CHGNet 0.3.0 (machine-learned potential) predicts that Cd5CoO6 (P3m1, trigonal) has a shear modulus (Hill average) of 22.15 GPa, a Young's modulus (Hill average) of 61.41 GPa, an elastic constant C11 of 119.5 GPa, an elastic constant C12 of 81.42 GPa, an elastic constant C13 of 69.98 GPa and an elastic constant C33 of 127.1 GPa.
PET-OMAD-S+D3(BJ) (machine-learned potential) gives W2Mo2Se7Te (Pm) (-1% biaxial strain in the (001) plane) a volume of 19.0 Å³/atom.
MACE-MPA-0 (machine-learned potential) gives AlSc2Y2N5 (R3m, rhombohedral) a lowest optical phonon at the zone centre (negative if imaginary) of 99.55 cm⁻¹.
HSE06@PBE predicts that HfSiC2 (P63mc) (+1.5% biaxial strain in the (10-10) plane) has a calculated band gap of 1.69 eV.